According to SCAN+rVV10, Zr$_2$N$_2$O (space group I4/mmm) ((100) in-plane biaxial strain of +3%) (remark: doubtful) has a conduction-band effective mass of 0.41 m_e.
At the rVV10 level, BiAs$_7$S$_{12}$ (space group Pm) shows a conduction-band effective mass of 0.36 m_e.